Calculations on one impact of a neutral 35 eV Ar atom on F-passivated 2×1 Si(100) surface with each dimer atom capped by a single F (at normal incidence, aiming point 0.1 Å from the highest-lying atom (F), impact line 0.11 Å from F 1.5 Å higher than the top and 0.60 Å from Si at the top, slab temperature 0 K, depths taken below the host's highest atom, negative above it) with r2SCAN molecular dynamics (remark: one trajectory, not a mean) yield a projectile depth at 1 fs of -4.74 angstrom, a projectile depth at 6 fs of -4.09 angstrom, a projectile depth at 11 fs of -3.44 angstrom, a projectile depth at 16.6 fs of -2.80 angstrom, a projectile depth at 19.4 fs of -2.56 angstrom and a projectile depth at 32.2 fs of -2.17 angstrom.

Calculations on one impact of a neutral 5 eV Cl atom on rearranged a-Si<sub>3</sub>N<sub>4</sub> slab with NH<sub>2</sub> and NH species (normal incidence, aimed 0.1 Å from the highest Si atom, on a line passing 0.60 Å from H 0.7 Å above the top and 0.66 Å from N at the top, slab at 0 K, depth measured below the host's highest atom, negative above it) with r2SCAN molecular dynamics (remark: one trajectory, not a mean; a learned potential made the glass) yield a projectile depth at 1.3 fs of -3.66 angstrom, a projectile depth at 13.3 fs of -3.01 angstrom, a projectile depth at 25.3 fs of -2.37 angstrom, a projectile depth at 39.2 fs of -1.75 angstrom, a projectile depth at 58.4 fs of -1.15 angstrom and a projectile depth at 80.2 fs of -0.60 angstrom.

With r2SCAN molecular dynamics, we obtain for one impact of a neutral 25 eV Ar atom on reconstructed amorphous SiO<sub>2</sub> with F (incident along the normal, aimed at a point 0.1 Å from the highest atom, which is F, on a line that passes 0.10 Å from F 0.8 Å above the top and 1.02 Å from Si 0.4 Å below the top, slab at 0 K, depths below the host's highest atom, negative above it) (remark: the slab is thin for this impact; one trajectory, not a mean; a learned potential made the glass) a projectile depth at 1.2 fs of -4.06 angstrom, a projectile depth at 7.1 fs of -3.41 angstrom, a projectile depth at 13.1 fs of -2.77 angstrom, a projectile depth at 20 fs of -2.14 angstrom, a projectile depth at 41.5 fs of -1.51 angstrom and a projectile depth at 74.8 fs of -0.93 angstrom.